First-principles data

compound  system  method  remark  result
In2O3 (amorphous)  In atom (bonded to 5 O at 2.07 to 2.21 Å), melt-quench model no. 1, without defects  r²SCAN with semicore states  such values missed their lab check, which had only other elements; a learned potential made the glass  ¹¹⁵In quadrupole coupling C_Q (eQV_zz/h) 161 MHz
free pair of neutral neon and bismuth atoms  energies in the center-of-mass system, collision at zero impact parameter, lowest state found  scalar-relativistic r²SCAN  not checked against measurements; lacks spin-orbit coupling, which matters here  distance of closest approach at 1 eV 2.333 angstrom; distance of closest approach at 3 eV 1.975 angstrom; distance of closest approach at 10 eV 1.577 angstrom; distance of closest approach at 30 eV 1.300 angstrom; distance of closest approach at 100 eV 1.025 angstrom
gas-phase reaction CH3N(CH3)CHCHN(CH3)CH3 → CH3N(CH3)CHCHNCH3 + CH3  -  RPBE//PBE0-D3(BJ)  -  heat of reaction, ΔH, at 298 K 186.6 kJ mol⁻¹
an adlayer of MoCp on Si-terminated Mo3Si(110)  2.03 nm² cell  optB88-vdW//rev-vdW-DF2  not checked against measurements  average formation energy per adsorbate with respect to solid Mo, CH4 gas and H2 gas, 3.9 adsorbates/nm² 4.92 eV
TiN(100) (bare) vs. a-Si3N4 (NH2: 4.3 nm⁻², NH: 4.3 nm⁻²)  initial uptake of RuO4 after the inhibitor pyrrole (100 Pa; a full layer wherever it stays), precursor gas at 10 Pa  transition-state theory on rev-vdW-DF2//r²SCAN+rVV10 (no better than guessing on published processes)  this method missed its lab check on sticking probabilities; first steps on ideal surfaces, not a film's selectivity; one patch of a glass that a learned potential made; the limits are for a further step that takes 1 s or no time; the slab has a lower form; this approach missed its lab check on selectivity; uptake on Si3N4 is rough; uptake on TiN(100) may be too high  lower limit of the base-10 logarithm of the rate of uptake on TiN(100) relative to that on Si3N4 at 350 °C 7.8; upper-bound log10 uptake-rate ratio TiN(100)/Si3N4 at 350 °C 10.1
second transition state in the aqueous cleavage of the Si-N bond of SiF3-NHSiH3 (a cluster model of silicon nitride) by water (helped by H2PO4⁻)  3 further explicit waters, etchant at 1 mol/L, associative path; at this point: H transfer  ωB97M-V/SMD//B3LYP-D4  -  bond order (Wiberg) of the Si–N linkage to the departing fragment 0.62; IAO partial charge of the central Si 1.98 e; leaving-nitrogen IAO charge -1.08 e
TaN(001)/a-Al2O3/TaN(001) stack with 4.8 extra O atoms per nm²  Al atom (bonded to 4 O at 1.85 to 1.99 Å; 1.6 Å from the defect's centre; 3.1 Å into the amorphous Al2O3 from the electrode's outer plane) at an O vacancy (2.0 Å into the amorphous Al2O3 from the electrode's outer plane) in a stack  LAK ΔSCF on r²SCAN geometries  atoms' shifts narrowly missed their lab check; one small model of the interface; the stack has a lower, rebuilt form; a lower structure may be missing; the shift's zero is unsure by a few tenths of an eV; the frozen core made Al's shifts 12% off in test molecules  Al 2p XPS chemical shift from the mean binding energy 3–5.5 Å from the metal electrode in defect-free amorphous Al2O3 -1.52 eV
amorphous SiO2 surface with an OH density of 4.1 nm⁻²  reaction Ru(tmm)(CO)3 → Ru(tmm)(CO)2* + CO (Ru(tmm)(CO)3 = tricarbonyl(trimethylenemethane)ruthenium) at a full inhibitor layer of 2,2,6,6-tetramethyl-3,5-heptanedione (enol) (bound by Hthd + OH* → C11H19O2* + H2O; 1.4 per nm²), 1.45 nm² surface unit cell  HSE06-D3(BJ)//r²SCAN+rVV10  not checked against measurements; one patch of a glass that a learned potential made; the reference layer relaxed to a lower form; the slab has a lower form  reaction energy from the separated reactants to the adsorbed products 1.30 eV
gas-phase reaction Ir(MeCp)(CO)2 → Ir(MeCp)(CO) + CO  -  PBE0-D3(BJ)  not checked against measurements; a ground state's spin is unsure  bond strength as the dissociation enthalpy at T = 298 K 297.0 kJ mol⁻¹; ΔS_rxn at 298 K and 1 bar 167 J/(mol K)
amorphous In-Ga-Zn oxide (In:Ga:Zn = 1:3:6)  Zn atom (bonded to 4 O; 3.97 Å from the defect) at interstitial H (charge -1; as H on metal; nearest metals Ga at 1.6 Å, Zn at 2.1 Å, In at 2.7 Å, Zn at 3.2 Å and Ga at 3.3 Å)  LAK on r²SCAN geometries  such values missed their lab check; a learned potential made the glass; usually not the lowest form at this charge; includes a lasting rearrangement of the glass  QCC C_Q for Zn-67 -15.2 MHz
bare TiN(100)  reaction EtOH → C2H5O* + H* (by C-H scission, on the surface's metal atoms; EtOH = ethanol), 1.16 nm² cell  r²SCAN+rVV10  -  Bader atomic charge of the C atom taking part in the reaction, at the transition state -0.25 e; Bader atomic charge of the H atom taking part in the reaction, at the transition state -0.21 e
free pair of neutral scandium and nickel atoms  energies in the center-of-mass system, collision at zero impact parameter, lowest state found  scalar-relativistic Hartree-Fock  not checked against measurements  distance of closest approach at 10 eV 1.498 angstrom; distance of closest approach at 30 eV 1.177 angstrom; distance of closest approach at 100 eV 0.912 angstrom; distance of closest approach at 300 eV 0.699 angstrom; distance of closest approach at 1000 eV 0.511 angstrom; distance of closest approach at 3000 eV 0.3444 angstrom